{"compound": "Fe₇Co", "space_group": "P2/m, No. 10", "method": "r2SCAN", "average Bader charge of Fe [e]": 0.03, "average Bader charge of Co [e]": -0.20}
{"compound": "Y₅RuPd₄", "space_group": "P4/mmm, No. 123", "method": "r2SCAN", "average Bader charge of Y [e]": 1.62, "average Bader charge of Ru [e]": -1.76, "average Bader charge of Pd [e]": -1.58}
{"compound": "Sr₂CaV₂O₈", "space_group": "R-3m, No. 166", "method": "r2SCAN", "average Bader charge of Sr [e]": 1.65, "average Bader charge of Ca [e]": 1.69, "average Bader charge of V [e]": 2.24, "average Bader charge of O [e]": -1.18}
{"compound": "K₂Fe(SO₄)₂·2H₂O", "space_group": "P-1, No. 2", "method": "r2SCAN+U", "average Bader charge of K [e]": 0.89, "average Bader charge of Fe [e]": 1.57, "average Bader charge of H [e]": 0.64, "average Bader charge of S [e]": 4.07, "average Bader charge of O [e]": -1.40}
{"compound": "NbPt₁₂In₃", "space_group": "P4/mmm, No. 123", "method": "r2SCAN", "average Bader charge of Nb [e]": 1.76, "average Bader charge of Pt [e]": -0.43, "average Bader charge of In [e]": 1.12}
{"compound": "TiCu9", "space_group": "C2/m", "method": "r2SCAN", "average Bader charge of Ti [e]": 1.40, "average Bader charge of Cu [e]": -0.16}
{"compound": "ZnCoF₆", "space_group": "P-31c, No. 163", "method": "r2SCAN+U", "average Bader charge of Zn [e]": 1.60, "average Bader charge of Co [e]": 2.02, "average Bader charge of F [e]": -0.60}
{"compound": "VNiRuGe", "space_group": "I-4m2", "method": "r2SCAN", "average Bader charge of V [e]": 1.11, "average Bader charge of Ni [e]": -0.24, "average Bader charge of Ru [e]": -0.75, "average Bader charge of Ge [e]": -0.12}
{"compound": "Li₃ScF₆", "space_group": "P-3c1, No. 165", "method": "r2SCAN", "average Bader charge of Li [e]": 0.92, "average Bader charge of Sc [e]": 2.25, "average Bader charge of F [e]": -0.83}
{"compound": "AgZnAlF₆", "space_group": "P-31c, No. 163", "method": "r2SCAN", "average Bader charge of Ag [e]": 0.84, "average Bader charge of Zn [e]": 1.52, "average Bader charge of Al [e]": 2.63, "average Bader charge of F [e]": -0.83}
{"compound": "W₂AlGe₃", "space_group": "P4mm, No. 99", "method": "r2SCAN", "average Bader charge of W [e]": -0.29, "average Bader charge of Al [e]": 1.77, "average Bader charge of Ge [e]": -0.40}
{"compound": "V4O7F5", "space_group": "C2", "method": "r2SCAN+U", "average Bader charge of V [e]": 2.40, "average Bader charge of O [e]": -0.88, "average Bader charge of F [e]": -0.69}